DFT results

compound & symmetry & method & remark & result \\
\hline
MgCoF$_{6}$ & R$\bar{3}$, #148 & Boltzmann equation in r2SCAN & without scattering by spins & κ$_{ph}$ anisotropy (most conductive over least conductive direction) at room temperature in r2SCAN 1.38; minimum over directions of the r2SCAN lattice thermal conductivity (LTC) at room temperature 4.84 W m-1 K-1; orientation-averaged phonon thermal conductivity at room temperature from r²SCAN Boltzmann transport calculations 5.44 W m-1 K-1 \\
La$_{6}$Ge$_{3}$N$_{2}$ & I4/mmm, #139 & Boltzmann equation in r2SCAN & without scattering by electrons; metallic, and in good metals electrons carry most of the heat; the lattice part leaves out scattering by electrons, so may be too high & κ$_{ph}$ anisotropy (most conductive over least conductive direction) at room temperature in r2SCAN 1.55; minimum over directions of the r2SCAN lattice thermal conductivity (LTC) at room temperature 1.16 W m-1 K-1; orientation-averaged phonon thermal conductivity at room temperature from r²SCAN Boltzmann transport calculations 1.59 W m-1 K-1 \\
Sc$_{2}$IrO$_{6}$ & P4$_{2}$/mnm, #136 & Boltzmann equation in r2SCAN & without scattering by spins & κ$_{ph}$ anisotropy (most conductive over least conductive direction) at room temperature in r2SCAN 1.06; minimum over directions of the r2SCAN lattice thermal conductivity (LTC) at room temperature 13.27 W m-1 K-1; orientation-averaged phonon thermal conductivity at room temperature from r²SCAN Boltzmann transport calculations 13.55 W m-1 K-1 \\
Mg$_{3}$IrO$_{6}$ & R$\bar{3}$, #148 & Boltzmann equation in r2SCAN & without scattering by spins & κ$_{ph}$ anisotropy (most conductive over least conductive direction) at room temperature in r2SCAN 1.09; minimum over directions of the r2SCAN lattice thermal conductivity (LTC) at room temperature 5.12 W m-1 K-1; orientation-averaged phonon thermal conductivity at room temperature from r²SCAN Boltzmann transport calculations 5.43 W m-1 K-1 \\
Gd$_{3}$YO$_{6}$ & R$\bar{3}$, #148 & Boltzmann equation in r2SCAN & without scattering by spins & κ$_{ph}$ anisotropy (most conductive over least conductive direction) at room temperature in r2SCAN 1.1; minimum over directions of the r2SCAN lattice thermal conductivity (LTC) at room temperature 9.52 W m-1 K-1; orientation-averaged phonon thermal conductivity at room temperature from r²SCAN Boltzmann transport calculations 10.13 W m-1 K-1 \\
Cu$_{2}$SiTe$_{3}$ & Cc, #9 & Boltzmann equation in r2SCAN & - & κ$_{ph}$ anisotropy (most conductive over least conductive direction) at room temperature in r2SCAN 1.06; minimum over directions of the r2SCAN lattice thermal conductivity (LTC) at room temperature 6.12 W m-1 K-1; mode-averaged phonon linewidth normalized by frequency at room temperature with the r2SCAN meta-GGA 1.3 %; orientation-averaged phonon thermal conductivity at room temperature from r²SCAN Boltzmann transport calculations 6.25 W m-1 K-1 \\
olivine-type Mn$_{2}$SiS$_{4}$ & Pnma, #62 & Boltzmann equation in r2SCAN & without scattering by spins & κ$_{ph}$ anisotropy (most conductive over least conductive direction) at room temperature in r2SCAN 1.98; minimum over directions of the r2SCAN lattice thermal conductivity (LTC) at room temperature 1.69 W m-1 K-1; orientation-averaged phonon thermal conductivity at room temperature from r²SCAN Boltzmann transport calculations 2.49 W m-1 K-1 \\
NiTiF$_{6}$ & R$\bar{3}$, #148 & Boltzmann equation in r2SCAN & without scattering by spins & κ$_{ph}$ anisotropy (most conductive over least conductive direction) at room temperature in r2SCAN 1.45; minimum over directions of the r2SCAN lattice thermal conductivity (LTC) at room temperature 5.35 W m-1 K-1; orientation-averaged phonon thermal conductivity at room temperature from r²SCAN Boltzmann transport calculations 6.15 W m-1 K-1 \\
MgMnO$_{3}$ ilmenite & - & Boltzmann equation in r2SCAN & without scattering by spins & κ$_{ph}$ anisotropy (most conductive over least conductive direction) at room temperature in r2SCAN 1.26; minimum over directions of the r2SCAN lattice thermal conductivity (LTC) at room temperature 17.63 W m-1 K-1; orientation-averaged phonon thermal conductivity at room temperature from r²SCAN Boltzmann transport calculations 20.72 W m-1 K-1 \\
Ba$_{2}$EuNbO$_{6}$ & C2/m, #12 & Boltzmann equation in r2SCAN & without scattering by spins & κ$_{ph}$ anisotropy (most conductive over least conductive direction) at room temperature in r2SCAN 1.06; minimum over directions of the r2SCAN lattice thermal conductivity (LTC) at room temperature 1.36 W m-1 K-1; orientation-averaged phonon thermal conductivity at room temperature from r²SCAN Boltzmann transport calculations 1.40 W m-1 K-1 \\
K4IrO4 & C2/m & Boltzmann equation in r2SCAN & without scattering by spins & κ$_{ph}$ anisotropy (most conductive over least conductive direction) at room temperature in r2SCAN 1.6; minimum over directions of the r2SCAN lattice thermal conductivity (LTC) at room temperature 1.15 W m-1 K-1; orientation-averaged phonon thermal conductivity at room temperature from r²SCAN Boltzmann transport calculations 1.60 W m-1 K-1 \\
Cu$_{2}$CdSnSe$_{3}$S & Cm, #8 & Boltzmann equation in r2SCAN & without scattering by electrons & κ$_{ph}$ anisotropy (most conductive over least conductive direction) at room temperature in r2SCAN 1.21; minimum over directions of the r2SCAN lattice thermal conductivity (LTC) at room temperature 4.46 W m-1 K-1; orientation-averaged phonon thermal conductivity at room temperature from r²SCAN Boltzmann transport calculations 4.85 W m-1 K-1 \\
Y$_{6}$IrO$_{12}$ & R$\bar{3}$, #148 & Boltzmann equation in r2SCAN & without scattering by spins & κ$_{ph}$ anisotropy (most conductive over least conductive direction) at room temperature in r2SCAN 1.26; minimum over directions of the r2SCAN lattice thermal conductivity (LTC) at room temperature 5.06 W m-1 K-1; orientation-averaged phonon thermal conductivity at room temperature from r²SCAN Boltzmann transport calculations 5.49 W m-1 K-1 \\
Y$_{6}$FeSi$_{2}$S$_{14}$ & P3, #143 & Boltzmann equation in r2SCAN & without scattering by spins & κ$_{ph}$ anisotropy (most conductive over least conductive direction) at room temperature in r2SCAN 1.33; minimum over directions of the r2SCAN lattice thermal conductivity (LTC) at room temperature 0.93 W m-1 K-1; orientation-averaged phonon thermal conductivity at room temperature from r²SCAN Boltzmann transport calculations 1.03 W m-1 K-1 \\
K$_{3}$MnO$_{3}$ & P2$_{1}$/c, #14 & Boltzmann equation in r2SCAN & without scattering by spins & κ$_{ph}$ anisotropy (most conductive over least conductive direction) at room temperature in r2SCAN 1.57; minimum over directions of the r2SCAN lattice thermal conductivity (LTC) at room temperature 1.36 W m-1 K-1; orientation-averaged phonon thermal conductivity at room temperature from r²SCAN Boltzmann transport calculations 1.63 W m-1 K-1 \\
Tm6MnGe2S14 & P3 & Boltzmann equation in r2SCAN & without scattering by spins & κ$_{ph}$ anisotropy (most conductive over least conductive direction) at room temperature in r2SCAN 1.32; minimum over directions of the r2SCAN lattice thermal conductivity (LTC) at room temperature 1.45 W m-1 K-1; orientation-averaged phonon thermal conductivity at room temperature from r²SCAN Boltzmann transport calculations 1.61 W m-1 K-1 \\
Ba$_{6}$AgO$_{2}$ & C2/c, #15 & Boltzmann equation in r2SCAN & without scattering by electrons; metallic, and in good metals electrons carry most of the heat; the lattice part leaves out scattering by electrons, so may be too high & κ$_{ph}$ anisotropy (most conductive over least conductive direction) at room temperature in r2SCAN 1.24; minimum over directions of the r2SCAN lattice thermal conductivity (LTC) at room temperature 0.45 W m-1 K-1; orientation-averaged phonon thermal conductivity at room temperature from r²SCAN Boltzmann transport calculations 0.50 W m-1 K-1 \\
MgMnTe$_{2}$ & P$\bar{4}$m2, #115 & Boltzmann equation in r2SCAN & without scattering by spins & κ$_{ph}$ anisotropy (most conductive over least conductive direction) at room temperature in r2SCAN 1.08; minimum over directions of the r2SCAN lattice thermal conductivity (LTC) at room temperature 12.2 W m-1 K-1; orientation-averaged phonon thermal conductivity at room temperature from r²SCAN Boltzmann transport calculations 12.51 W m-1 K-1 \\
AgV$_{2}$O$_{6}$ & P$\bar{1}$, #2 & Boltzmann equation in r2SCAN & without scattering by spins & κ$_{ph}$ anisotropy (most conductive over least conductive direction) at room temperature in r2SCAN 2.13; minimum over directions of the r2SCAN lattice thermal conductivity (LTC) at room temperature 3.46 W m-1 K-1; orientation-averaged phonon thermal conductivity at room temperature from r²SCAN Boltzmann transport calculations 5.56 W m-1 K-1 \\
Cu$_{2}$SnSe$_{2}$S & Cmc2$_{1}$, #36 & Boltzmann equation in r2SCAN & without scattering by electrons & κ$_{ph}$ anisotropy (most conductive over least conductive direction) at room temperature in r2SCAN 1.13; minimum over directions of the r2SCAN lattice thermal conductivity (LTC) at room temperature 5.21 W m-1 K-1; orientation-averaged phonon thermal conductivity at room temperature from r²SCAN Boltzmann transport calculations 5.52 W m-1 K-1 \\
rhombohedral MnO6Ti2Zn & R3 & Boltzmann equation in r2SCAN & without scattering by spins & κ$_{ph}$ anisotropy (most conductive over least conductive direction) at room temperature in r2SCAN 1.21; minimum over directions of the r2SCAN lattice thermal conductivity (LTC) at room temperature 5.18 W m-1 K-1; orientation-averaged phonon thermal conductivity at room temperature from r²SCAN Boltzmann transport calculations 5.89 W m-1 K-1 \\
Ce$_{5}$Ti$_{2}$O$_{12}$ & C2/m, #12 & Boltzmann equation in r2SCAN & without scattering by electrons or spins; metallic, and in good metals electrons carry most of the heat; the lattice part leaves out scattering by electrons, so may be too high & κ$_{ph}$ anisotropy (most conductive over least conductive direction) at room temperature in r2SCAN 1.28; minimum over directions of the r2SCAN lattice thermal conductivity (LTC) at room temperature 4.18 W m-1 K-1; orientation-averaged phonon thermal conductivity at room temperature from r²SCAN Boltzmann transport calculations 4.75 W m-1 K-1 \\
CuHg2BSe4 & I-4 & Boltzmann equation in r2SCAN & without scattering by electrons & κ$_{ph}$ anisotropy (most conductive over least conductive direction) at room temperature in r2SCAN 1.16; minimum over directions of the r2SCAN lattice thermal conductivity (LTC) at room temperature 0.59 W m-1 K-1; orientation-averaged phonon thermal conductivity at room temperature from r²SCAN Boltzmann transport calculations 0.65 W m-1 K-1 \\
Cu$_{3}$In$_{2}$GaSe$_{6}$ & C2, #5 & Boltzmann equation in r2SCAN & - & κ$_{ph}$ anisotropy (most conductive over least conductive direction) at room temperature in r2SCAN 1.07; minimum over directions of the r2SCAN lattice thermal conductivity (LTC) at room temperature 5.38 W m-1 K-1; mode-averaged phonon linewidth normalized by frequency at room temperature with the r2SCAN meta-GGA 2.8 %; orientation-averaged phonon thermal conductivity at room temperature from r²SCAN Boltzmann transport calculations 5.59 W m-1 K-1 \\
Ra2Ge & Pnma & Boltzmann equation in r2SCAN & without scattering by electrons; metallic, and in good metals electrons carry most of the heat; the lattice part leaves out scattering by electrons, so may be too high & κ$_{ph}$ anisotropy (most conductive over least conductive direction) at room temperature in r2SCAN 1.06; minimum over directions of the r2SCAN lattice thermal conductivity (LTC) at room temperature 0.62 W m-1 K-1; orientation-averaged phonon thermal conductivity at room temperature from r²SCAN Boltzmann transport calculations 0.64 W m-1 K-1 \\
SrTi$_{2}$Nb$_{2}$O$_{6}$ & P4/mmm, #123 & Boltzmann equation in r2SCAN & without scattering by electrons; metallic, and in good metals electrons carry most of the heat; the lattice part leaves out scattering by electrons, so may be too high & κ$_{ph}$ anisotropy (most conductive over least conductive direction) at room temperature in r2SCAN 1.83; minimum over directions of the r2SCAN lattice thermal conductivity (LTC) at room temperature 3.43 W m-1 K-1; orientation-averaged phonon thermal conductivity at room temperature from r²SCAN Boltzmann transport calculations 5.34 W m-1 K-1 \\